According to transition-state theory on RPBE with r2SCAN+rVV10's prefactor, an individual Pt atom on the (110) surface of Al (remark: the same calculation in r2SCAN+rVV10 missed its lab check on barriers; the adatom is metastable, as it's lower once it enters or rearranges the surface) has a rate per path of hopping in the second easiest direction (25 °C) of 7.4e-14 s⁻¹, a rate per path of hopping in the second easiest direction (100 °C) of 9.6e-09 s⁻¹, a rate per path of hopping in the second easiest direction (250 °C) of 0.0064 s⁻¹ and a rate per path of hopping in the second easiest direction (400 °C) of 11 s⁻¹.
According to transition-state theory on r2SCAN+rVV10 with PBEsol's prefactor, an individual Al atom on the (110) surface of Rh (remark: this method missed its lab check on barriers; the slab's magnetism may be an artefact) has a rate per path of hopping in the second easiest direction (25 °C) of 2.8e-12 s⁻¹, a rate per path of hopping in the second easiest direction (100 °C) of 2.1e-07 s⁻¹, a rate per path of hopping in the second easiest direction (250 °C) of 0.072 s⁻¹ and a rate per path of hopping in the second easiest direction (400 °C) of 86 s⁻¹.